Calculated properties

With PBEsol+SOC, we obtain for Gd3Sc3TeO12 in R3 an electron band mass of 1.37 m₀.
Calculations on Li4AgAu3Te4 in C2/m, no. 12 with DFT-r2SCAN (remark: doubtful: it relaxed to a cell whose proportions differ from the given one's by over 8%) yield an electron band mass of 0.34 m₀.
With DFT-HSE06, we obtain for LuInSe2 in Amm2, no. 38 (remark: doubtful: the gap is so narrow that the bands may be inverted) an electron band mass of 0.13 m₀.
Calculations on BaCdO2 in P3121, no. 152 with rSCAN yield an electron band mass of 0.41 m₀.
With HSE06+D3(BJ), we obtain for As4O2Se3S in P1, no. 1 an electron band mass of 0.19 m₀.
Calculations on LiCd2InTe2Se2 in Fmm2, no. 42 with N12 yield an electron band mass of 0.13 m₀.
Calculations on K5RbAu4BrCl in Imm2, no. 44 with DFT-r2SCAN yield an electron band mass of 0.34 m₀.
Calculations on ScAgO2 in P63/mmc, no. 194 ((0001) biaxial strain, ε = -1%) with vdW-DF-cx yield an electron band mass of 0.55 m₀.
Calculations on K3NbO4 in Imm2 with DFT-PBEsol yield an electron band mass of 0.64 m₀.
With DFT-PBEsol, we obtain for HgIn2Se2 in R-3m, no. 166 (remark: doubtful: it relaxed to a cell whose proportions differ from the given one's by over 8%) an electron band mass of 0.07 m₀.
With r2SCAN+D3(BJ), we obtain for Hf2TiS4Se2 in P3m1, no. 156 an electron band mass of 0.91 m₀.
Calculations on LaGeNO2 in Imma, no. 74 with BLYP yield an electron band mass of 0.99 m₀.
Calculations on Na2CdZn3AlGaTe8 in P1, no. 1 with DFT (LDA) yield an electron band mass of 0.12 m₀.
With BEEF-vdW, we obtain for NaAlSe2 in P-3m1, no. 164 an electron band mass of 0.42 m₀.
Calculations on LaLuTa2O8 in C2, no. 5 with r2SCAN+D3(BJ) (remark: doubtful) yield an electron band mass of 1.56 m₀.
Calculations on InGa3Al2P6 in Pmm2 with DFT-r2SCAN (remark: doubtful) yield an electron band mass of 0.31 m₀.
With TASK, we obtain for Rb2NaLiSe2 in P-4m2, no. 115 an electron band mass of 0.33 m₀.
With r2SCAN+SOC, we obtain for Sr3PBr3 in Pm-3m an electron band mass of 0.42 m₀.
Calculations on Rb3GaH6 in Fm-3m, no. 225 with TASK yield an electron band mass of 0.38 m₀.
With MGGAC, we obtain for Pt4I3Br5 in P1, no. 1 an electron band mass of 1.19 m₀.
Calculations on Sn5SiO12 in Cm, no. 8 with DFT-r2SCAN yield an electron band mass of 0.33 m₀.
With WC, we obtain for K2Ta2SeS3 in P3m1, no. 156 an electron band mass of 0.74 m₀.
Calculations on Al7P2As3Sb2 in R3m, no. 160 with DFT-PBEsol yield an electron band mass of 0.34 m₀.
Calculations on PbSnSSe in R3m, no. 160 with TASK (remark: doubtful) yield an electron band mass of 0.16 m₀.
With DFT-PBEsol, we obtain for BaCaBi2O4I2 in Amm2, no. 38 an electron band mass of 0.57 m₀.
With mBEEF, we obtain for Ag2HgSiS3Te in Cm an electron band mass of 0.18 m₀.
Calculations on W2Mo2Te3S3Se2 in Pm, no. 6 with OFR2 yield an electron band mass of 0.72 m₀.
With DFT (LDA), we obtain for ZnIn3PTe3Se in P1, no. 1 an electron band mass of 0.07 m₀.
With DFT-HSE06, we obtain for Cu2GaAlSe4 in I-42m an electron band mass of 0.14 m₀.
With DFT-PBEsol, we obtain for LuTaO4 in I-4m2, no. 119 (remark: doubtful) an electron band mass of 0.48 m₀.
With r2SCAN+rVV10, we obtain for Hf2SnS2Se4 in P3m1 an electron band mass of 0.46 m₀.
Calculations on Hg2Mg3S2Te3 in Imm2, no. 44 with HISS yield an electron band mass of 0.16 m₀.